Computed values

Q: What does r²SCAN give for a V₄Co₅Sb₅(312) slab (#82) (outermost layer V₄Co₃Sb₄, subsurface CoSb, from the bulk band edges)?
A: The ionization energy is 4.81 eV.

Q: What does HSE give for a CdSb₂(100) slab (#98) (outermost layer a half-occupied layer of Cd, subsurface Sb, from the bulk band edges)?
A: The ionization energy is 4.71 eV.

Q: What does r²SCAN give for a Zn₃InGaO₆(112̄0) slab (#160) (outermost layer Zn₃InGaO₆, subsurface Zn₃InGaO₆, from the bulk band edges)?
A: The ionization energy is 6.03 eV.

Task: estimate the HSE result for a nickel orthosilicate spinel(100) slab (outermost layer a half-occupied layer of Ni₂O₄, subsurface Si, Ni₂O₄, Si, Ni₂O₄, Si, Ni₂O₄ and Si, from the bulk band edges).
Answer: ionization energy 8.13 eV

Task: estimate the HSE result for a BeZnSn₂As₄(001) slab (#82) (outermost layer a half-occupied layer of As, subsurface BeSn, from the bulk band edges).
Answer: ionization energy 5.32 eV

Q: What does r²SCAN+U give for a double perovskite bismuth nickel manganese oxide(101̄) slab (#14) (outermost layer a half-occupied layer of O, subsurface a half-occupied layer of O, O, Bi₂NiMn, O, 2 O, 2 O and O, from the bulk band edges)?
A: The ionization energy is 5.28 eV.

Task: estimate the HSE result for the (010) surface of C14H13AgBF4N5 (P-1) (ending in H (out of HF) over F, F (out of HF) and H, from the bulk band edges).
Answer: ionization energy 6.43 eV

Q: What does r²SCAN give for the (001) surface plane of Sr₂CuTeO₆ (strontium copper tellurate) (#87) (outermost layer a half-occupied layer of Sr, subsurface O, from the bulk band edges)?
A: The ionization energy is 3.39 eV.

Task: estimate the HSE result for a Cu₂CdGeTe₂Se₂(111̄) slab (#5) (outermost layer CuTe, subsurface CuSe, from the bulk band edges).
Answer: ionization energy 5.65 eV

Q: What does r²SCAN+rVV10 give for a Ge₂SiAs₃(201̄) slab (#12) (outermost layer As, subsurface As and As, from the bulk band edges)?
A: The ionization energy is 4.89 eV.

Q: What does HSE give for an ordered Mg₀.₇₅Cd₀.₂₅S(210) slab (#215) (outermost layer a half-occupied layer of Mg, subsurface 2 S, from the bulk band edges)?
A: The ionization energy is 6.97 eV.

Task: estimate the r²SCAN result for the (001) surface of Ca2SiO3(OH)2 (Pbca) (ending in Ca over O, from the bulk band edges).
Answer: ionization energy 6.08 eV

Task: estimate the r²SCAN+rVV10 result for the (001) surface of C4H16I4N2O2Pb (P21/c) (ending in H over HI, from the bulk band edges).
Answer: ionization energy 5.46 eV

Q: What does r²SCAN give for the (0001) surface plane of Sr₃MgTa₂O₉ (strontium magnesium tantalate) (#164) (outermost layer a half-occupied layer of Mg, subsurface SrO₃, from the bulk band edges)?
A: The ionization energy is 4.29 eV.

Q: What does HSE give for a Ba₂H₃Br(101̄1) slab (#164) (outermost layer a half-occupied layer of H, subsurface H and Ba, from the bulk band edges)?
A: The ionization energy is 4.38 eV.

Task: estimate the r²SCAN+U result for a Ba₃CoRu₂O₉(010) slab (#63) (outermost layer a half-occupied layer of Ba₂Co₂, subsurface O, from the bulk band edges).
Answer: ionization energy 4.06 eV

Q: What does HSE give for the (101) surface plane of C₁₂H₂₂CaO₁₄ (calcium gluconate) (#5) (outermost layer H (out of HO₂), subsurface O, H, 2 H, 2 O (out of HO₂) and H, from the bulk band edges)?
A: The ionization energy is 7.67 eV.

Q: What does r²SCAN give for an Y₆CrGe₂S₁₄(001) slab (#1) (outermost layer S, subsurface S, Y, GeS, S, Y, YS, 2 S and Cr, from the bulk band edges)?
A: The ionization energy is 4.56 eV.

Task: estimate the r²SCAN result for an ordered Ga₁.₇₅Al₀.₂₅O₃(010) slab (#2) (outermost layer O, subsurface Ga, O, Ga, 2 O, Ga, O, Ga, O, O and Al, from the bulk band edges).
Answer: ionization energy 7.84 eV

Q: What does HSE give for a KSi₂P₃(111̄) slab (#15) (outermost layer 2 P, subsurface Si and 2 P, from the bulk band edges)?
A: The ionization energy is 4.95 eV.

Q: What does HSE give for a NaSr₃SbO₆(101̄1) slab (#167) (outermost layer a half-occupied layer of NaSr, subsurface O, from the bulk band edges)?
A: The ionization energy is 5.28 eV.

Q: What does HSE give for the (110) surface of InGaN2 (I-42d) (ending in N over InGa, from the bulk band edges)?
A: The ionization energy is 6.03 eV.

Q: What does HSE give for an AgB₄O₆F(001) slab (#5) (outermost layer F, subsurface B, from the bulk band edges)?
A: The ionization energy is 8.70 eV.

Q: What does r²SCAN give for the (011) surface plane of LaYO₃ (lanthanum yttrium oxide) (#73) (outermost layer LaO, subsurface O, from the bulk band edges)?
A: The ionization energy is 4.60 eV.

Task: estimate the HSE result for a K₂CdSb(SH)S₃(001) slab (#2) (outermost layer K, subsurface Sb, from the bulk band edges).
Answer: ionization energy 5.02 eV

Q: What does HSE give for a stannite copper manganese tin sulfide(001) slab (outermost layer a half-occupied layer of Cu, subsurface 2 S, from the bulk band edges)?
A: The ionization energy is 5.56 eV.

Q: What does r²SCAN+rVV10 give for the (01-18) surface of MgHgSe2 (R3m) (ending in MgHgSe2 over MgHgSe2, from the bulk band edges)?
A: The ionization energy is 5.86 eV.

Task: estimate the r²SCAN result for the (001) surface plane of ZnAs₂ (zinc diarsenide) (#14) (outermost layer ZnAs, subsurface ZnAs and 2 As, from the bulk band edges).
Answer: ionization energy 4.61 eV

Task: estimate the HSE result for a Rb₂CuBr₃(013) slab (#62) (outermost layer 2 Br, subsurface RbBr, from the bulk band edges).
Answer: ionization energy 5.85 eV

Task: estimate the r²SCAN+rVV10 result for the (121̄) surface plane of Ba₅SiO₄Br₆ (barium bromosilicate) (#15) (outermost layer Si, subsurface BaOBr₂, from the bulk band edges).
Answer: ionization energy 5.74 eV

Task: estimate the HSE result for the (011) surface plane of Sr₂P₂O₇ (strontium pyrophosphate) (#62) (outermost layer Sr, subsurface O, from the bulk band edges).
Answer: ionization energy 6.22 eV

Q: What does r²SCAN+rVV10 give for the (010) surface of Cs2PdSb2 (Cmcm) (ending in Cs over CsSb2, from the bulk band edges)?
A: The ionization energy is 2.50 eV.